We ran r2SCAN meta-GGA on Si3 Zr2 (space group Pmmn) and found that its mass density is 5.17 g/cm3, its energy above the convex hull of competing phases is 6 meV atom⁻¹, its atomisation energy per atom is 5.86 eV/atom and its total density of states (TDOS) at E<sub>F</sub> is 0.31 per eV per atom.
We ran r2SCAN meta-GGA on Pt16 S17 Sn15 (space group R3) and found that its mass density is 9.74 g/cm3 and its atomisation energy per atom is 4.57 eV/atom.
When Co1 Ni1 Si4 (space group P4/mmm) is calculated with r2SCAN meta-GGA, the mass density is 5.03 g/cm3, the energy above the convex hull of competing phases is -27 meV atom⁻¹, the atomisation energy per atom is 5.10 eV/atom and the total density of states (TDOS) at E<sub>F</sub> is 0.17 per eV per atom.
When C1 N7 O1 V9 (space group P-6m2) is calculated with r2SCAN meta-GGA, the mass density is 6.29 g/cm3, the energy above the convex hull of competing phases is 53 meV atom⁻¹, the atomisation energy per atom is 6.11 eV/atom and the total density of states (TDOS) at E<sub>F</sub> is 0.10 per eV per atom.
We ran r2SCAN meta-GGA on B1 Sb1 Sc3 (space group Pm-3m) and found that its mass density is 4.48 g/cm3, its energy above the convex hull of competing phases is 59 meV atom⁻¹, its atomisation energy per atom is 4.92 eV/atom and its total density of states (TDOS) at E<sub>F</sub> is 0.51 per eV per atom.
We ran r2SCAN meta-GGA on MnSb7 (space group R-3m) and found that its mass density is 6.77 g/cm3, its energy above the convex hull of competing phases is 117 meV atom⁻¹, its atomisation energy per atom is 2.56 eV/atom and its total density of states (TDOS) at E<sub>F</sub> is 0.34 per eV per atom.
When Al4 C1 N4 Zr1 (space group R3m) is calculated with r2SCAN meta-GGA, the mass density is 3.97 g/cm3, the energy above the convex hull of competing phases is 132 meV atom⁻¹ and the atomisation energy per atom is 6.06 eV/atom.
We ran r2SCAN meta-GGA on W3B5 (space group R32) and found that its mass density is 13.51 g/cm3, its atomisation energy per atom is 7.13 eV/atom and its total density of states (TDOS) at E<sub>F</sub> is 0.258 per eV per atom.